DFT results

Task: estimate the r²SCAN+SOC result for WRu₂Cu [#40].
Answer: D(E) averaged from about 0.2 eV below to about 0.2 eV above EF 0.726 states/eV per atom